First-principles data

[PBEsol on r²SCAN geometries] Sb on W's site in amorphous W2N, mean over sites (remark: not checked against measurements; a learned potential made the glass): substitution energy (against bulk Sb and bulk W) = 0.98 eV
[rev-vdW-DF2] an adlayer of NH on Si-terminated PtSi(011) (axes b < a < c), 1.58 nm² cell (remark: the surface itself rearranges; lies above a mixture of thinner and denser layers in rev-vdW-DF2): work function (5.1 per nm²) = 4.22 eV, mean Bader charge per adsorbate (5.1 per nm²) = -1.25 e, work function (10.8 per nm²) = 4.75 eV, mean Bader charge per adsorbate (10.8 per nm²) = -1.15 e
[PBEsol (partly with r²SCAN force constants) + T-matrix and Boltzmann transport] cubic indium phosphide [F-43m], germanium replacing indium (Ge(In)), charge state +1, free-carrier scattering neglected, defect concentration 1 × 10²⁰ cm⁻³ (remark: the same calculation in r2SCAN missed its lab check on dopants that give free carriers; the defect's scattering is probably a little low): reduction of the lattice thermal conductivity at 300 K = 40 %, added thermal resistivity at 300 K = 13 m K/kW
[scalar-relativistic ωB97M-V] pair of neutral Cu and Sb atoms in vacuum, lowest state found, head-on (180° c.m. scattering), c.m. energies (remark: not checked against measurements): distance of closest approach (at 1000 eV) = 0.628 Å, distance of closest approach (at 3000 eV) = 0.4534 Å
[r²SCAN on r²SCAN+rVV10 geometries] bare RuAl(110) surface, C atom (bonded to 2 H and C, and to Ru of the surface) of intact adsorbed C2H4, at a coverage of 1.00/nm²: Bader charge of C (ground state) = -0.15 e, Bader charge of C (with the core hole, counting its charge) = -1.17 e, adsorbate's gain of Bader electrons with the core hole (which overstates the charge transfer) = 0.76
[PBE0-D3(BJ)/SMD//B3LYP-D4] the aqueous cleavage of the Si-O bond of Si(CH3)3-OCH2CH3 by water, 3 further explicit waters, in pure water, direct path with no adduct (remark: this method missed its lab check): Gibbs energy of the reactant complex relative to the separated reactants (25 °C) = 18.9 kJ/mol, Gibbs energy of the transition state relative to the separated reactants (Si-O forms, Si-O breaks and 4 H transfers, 25 °C) = 143.3 kJ/mol, Gibbs energy of the product complex relative to the separated reactants (25 °C) = 9.2 kJ/mol
[r²SCAN + dilute-defect thermodynamics] cubic RuSi (ruthenium monosilicide) [Pm-3m], 0.2 at.% Ru-rich (remark: this method missed its lab check on diffusion in compounds; a lower path may exist): effective activation energy at 300 °C of diffusion by the Ru interstitial, formation plus migration = 8.51 eV, effective activation energy at 300 °C of diffusion by the Si interstitial, formation plus migration = 7.01 eV
[r²SCAN+rVV10] Si36N22C28H54 model of a-SiCN:H at 39 at% H, reaction Si-N + HF → Si-F + H-N of one molecule with one Si-N bond, at one representative 1.72 Å Si–N bond, attacked Si coordinated by 3 N and 1 C, leaving N by 1 H and 2 Si at 118° and 128° to that bond (remark: this method missed its lab check on reaction energies; the glass is a bond-switching model): reaction energy (from the free gas and the empty glass, negative if favourable) = -0.47 eV
[RPBE//rev-vdW-DF2] CH3N(CH3)CH2CHN(CH3)CH3(ads) → CH3N(CH3)CHCHN(CH3)CH3(ads) + H(ads) on Ni-terminated δ-Ni2Si(100) (axes b < a < c) (remark: not checked against measurements): reaction energy (each species adsorbed separately) = 0.13 eV
[ωB97M-V//ωB97X-D3(BJ)] gaseous RhH(SiH3)Cl3 (remark: a ground state's spin is unsure; a species has a lower, rearranged form): ground-state spin multiplicity = 1
[scalar-relativistic LDA] an isolated pair of neutral Rb and Ag atoms, lowest electronic state found, head-on collision, by centre-of-mass energy (remark: not checked against measurements): distance of closest approach (at 1 eV) = 2.033 Å, distance of closest approach (at 3 eV) = 1.898 Å, distance of closest approach (at 10 eV) = 1.671 Å, distance of closest approach (at 30 eV) = 1.426 Å, distance of closest approach (at 100 eV) = 1.147 Å, distance of closest approach (at 300 eV) = 0.912 Å
[scalar-relativistic r²SCAN] pair of neutral P and Rh atoms in vacuum, vs. Ecm, classical scattering on the repulsive part of V(r), lowest state found (remark: not checked against measurements): momentum-transfer cross section (at 100 eV) = 3.59 Å², momentum-transfer cross section (at 300 eV) = 2.29 Å², momentum-transfer cross section (at 1000 eV) = 1.18 Å², momentum-transfer cross section (at 3000 eV) = 0.568 Å²
[r²SCAN] amorphous InGaZnO4 generated with a cooling rate of 270 K/ps, Zn atom (bonded to 4 O; 3.90 Å from the defect) at interstitial H (charge +1; as a hydroxyl; nearest metals Ga at 2.5 Å, Zn at 2.5 Å, Ga at 2.7 Å, Ga at 3.4 Å and In at 3.4 Å) (remark: not checked against measurements; a learned potential made the glass; without the cell's charged background, about 0.2 eV higher per unit of positive charge; with the core hole its sign may differ): initial-state Zn 1s binding-energy shift (relative to its element's mean in the defect-free film) = 0.52 eV, initial-state Zn 1s binding-energy shift (relative to the same atom without the defect) = -0.01 eV
[scalar-relativistic MP2] pair of neutral S and Ru atoms in vacuum, lowest-energy state found, with respect to the isolated atoms (remark: not checked against measurements): interaction energy (1.4 Å apart) = 9.828 eV, interaction energy (1.5 Å apart) = 3.670 eV, interaction energy (1.6 Å apart) = -0.056 eV, interaction energy (1.8 Å apart) = -3.229 eV, interaction energy (2 Å apart) = -4.127 eV
[optB88-vdW//r²SCAN+rVV10] clean Mo(110) surface, hexanethiol adsorbed, simulation cell cross-section 1.12 nm² (remark: not checked against measurements): molecular adsorption energy (negative if bound) = -2.06 eV
[PBEsol at r²SCAN's lattice] theta-aluminum oxide, pair made of silicon replacing aluminum and hafnium replacing aluminum (Si(Al)–Hf(Al)), charge -1, Cs symmetry, atom: the defect's Si, with 4 O as neighbours: single-atom (Einstein) wavenumber (stiffest axis, with all other atoms held) = 505 cm-1
[PBE0-D3(BJ)/SMD//B3LYP-D4 with no outer waters] ligand-exchange equilibrium [Fe(H2O)6]³⁺ + C5H7O2⁻ ⇄ [Fe(C5H7O2)(H2O)4]²⁺ + 2 H2O in aqueous medium, ligand, in any protonation state: acetylacetonate (remark: the same calculation in ωB97M-V/SMD missed its lab check; the method's mean absolute error on like measurements is 8.8 log units): log10 of the binding constant at 25 °C = 27.7
[DD-RSH-CAM] monoclinic InAl7N8 [Cm], tungsten replacing aluminum (W(Al)), alloy with ordered site occupancy, 4b crystallographic site with 4 adjacent nitrogen atoms, 1.90 Å away on average: highest stable charge = 3 e, lowest stable charge = -1 e
[harmonic transition-state theory on optB88-vdW//rev-vdW-DF2] the reaction Al(C2H5)(EtCp)* → Al(C2H5)* + (EtCp)* on Al/Ni-terminated NiAl(110) (remark: the same calculation in rev-vdW-DF2 missed its lab check on barriers): log10 of the forward rate constant in s⁻¹ (200 °C) = 7.9, log10 of the forward rate constant in s⁻¹ (300 °C) = 8.7, log10 of the forward rate constant in s⁻¹ (400 °C) = 9.2, log10 of the backward rate constant in s⁻¹ (300 °C, per site at unit coverages) = 10.2
[HSE06] an O vacancy near the interface of amorphous Al2O3 on amorphous InGa3Zn2O8, 0.3 Å into the amorphous InGa3Zn2O8 from interface 1, at a site bonded to 1 Al + 1 Ga + 1 Zn (remark: one site in one model; one charge is only metastable; the glass itself may hold the carrier; includes a wider rearrangement of the stack; not converged with the cell's size; a lower structure may be missing; this method missed its lab check; includes rebonding): mass-weighted displacement ΔQ between the charge states (+2/0) = 22.4 amu^½ Å
[r²SCAN with half a core hole] non-crystalline In–Ga–Zn oxide with [In]:[Ga]:[Zn] = 1:2:1, O atom (neighbours Ga at 1.86 Å (which has 4 O), Zn at 1.97 Å (4 O), Ga at 2.14 Å (5 O), In at 2.37 Å (6 O)), pristine, quenched model 3, 1 eV broadening, energies calibrated against the measured ZnO peak (remark: such values missed their lab check; a learned potential made the glass): onset of the O K-edge absorption (where the cross-section reaches 0.25 Mb) = 532.07 eV, centroid of the O K-edge absorption (over 528 to 548 eV) = 538.91 eV, peak energy of the O K-edge absorption (1st of 3 peaks) = 535.9 eV, peak energy of the O K-edge absorption (2nd of 3 peaks) = 540.2 eV, peak energy of the O K-edge absorption (3rd of 3 peaks) = 545.3 eV
[ωB97X-V] the gas-phase oxidative addition Ru(C6H6) + CH3OH → RuH(C6H6)(CH3O): Hirshfeld charge on the Ru in the first reactant = 0.20 e
[HSE06-D3(BJ)//r²SCAN+rVV10 with a CCSD(T) cluster correction] amorphous SiO2 with a surface OH concentration of 4.1 per nm², reaction O-H* + (O)2MoCl3* → (O)3MoCl2* + HCl (later ligand exchange; following O-H* + MoCl5 → O-MoCl4* + HCl and then O-H* + O-MoCl4* → (O)2MoCl3* + HCl; the grafted Mo is bonded to two O of the surface), periodic surface cell, 1.45 nm² (remark: r2SCAN+rVV10 missed its lab check on barriers; one patch of a glass that a learned potential made): activation barrier = 0.97 eV, reverse barrier (from the adsorbed products) = 0.10 eV, overall barrier (largest rise from any state to a later one, desorption included) = 0.97 eV
[r²SCAN+rVV10] W lattice-matched in-plane to an Pt(110) substrate, 2 atomic layers thick (remark: the program warned about an electronic state; the slab's magnetism may be an artefact): work function = 4.28 eV, shortest distance from the first layer to substrate Pt = 2.70 Å, Bader charge per atom of the first layer = 0.64 e, magnitude of the top layer's Hirshfeld spin moment per atom = 0.15 μB, top layer's d-band centre relative to the Fermi level = 0.20 eV